First-principles data

Compound	Symmetry	experiment	Theory	E_f [eV/atom]
orthorhombic Cu7Si2	Cmcm, no. 63	-	r²SCAN	-0.04
trigonal Ra5Sb4Te3	P-3m1, no. 164	-	r2SCAN+rVV10	-1.37
orthorhombic Ca2O12P3Ta	Fddd, no. 70	-	r²SCAN	-2.88
Ca2Ru2O7	Fd-3m	-	r2SCAN+U	-1.90
sinhalite (AlBMgO4)	-	-	HSE06	-2.90
orthorhombic B3BeGaO7	C222_1, no. 20	-	HSE06	-2.44
Fe2MnGa	P4/nmm	-	r²SCAN	0.04
orthorhombic GeNNi7	Pmma, no. 51	-	r²SCAN	-0.02
MoO3	P63/m	MoO3 (MoO3 type, Pnma): formation enthalpy -745.6 kJ/mol (298 K)	r2SCAN+U+rVV10	-1.82
hexagonal Ac2CoSi	P6_3/mmc, no. 194	-	r2SCAN+rVV10	-0.34
orthorhombic MoNbTe4	Pmn2_1, no. 31	-	r2SCAN+D4	-0.41
orthorhombic MnNi2Pt3	Cmmm, no. 65	-	r²SCAN	-0.35
ZrNbC2	Fd-3m	-	r²SCAN	-0.84
monoclinic H2OZn	P2_1, no. 4	-	r2SCAN+rVV10	-0.77
rhombohedral Cd2Li2S3	R-3m, no. 166	-	HSE06+D3	-1.06
rhombohedral Ag2HgPbTe4	R-3m, no. 166	-	r2SCAN+rVV10	-0.11
NaTl8YTe6	I4/m	-	r2SCAN+rVV10	-0.64
tetragonal Nb20O53W	P4/m, no. 83	-	r²SCAN	-2.77
HgMoO4	C2/c	-	r2SCAN+D4	-1.61
rhombohedral Cu4O8Ti3	R-3m, no. 166	-	HSE06	-2.02
Al2HfO5	Cmcm	-	HSEsol	-3.34
orthorhombic Ge8SbTe	Cmc2_1, no. 36	-	r2SCAN+D4	0.02
trigonal As2C3Ta4	P-3m1, no. 164	-	r²SCAN	-0.53
monoclinic FMg10N13P4	Cm, no. 8	-	r2SCAN+rVV10	-1.25
monoclinic Au2Mo4S9	P2_1, no. 4	-	HSE06+D3	-0.72
cubic Al2F12Sr3	Ia-3d, no. 230	-	r²SCAN	-4.01
Heusler Co2SnZr	Fm-3m, no. 225	-	r²SCAN	-0.40
tetragonal Cu3SbTe4	I-42m, no. 121	-	r2SCAN+rVV10	-0.06
triclinic Al3As5CdPb	P1, no. 1	-	r2SCAN+rVV10	-0.36
MgAl2N2	P63/mmc	-	r²SCAN	-1.13
hexagonal B2CdO4	P6_3, no. 173	-	r²SCAN	-2.25
LaCuBi2	P4/nmm	-	r2SCAN+rVV10	-0.65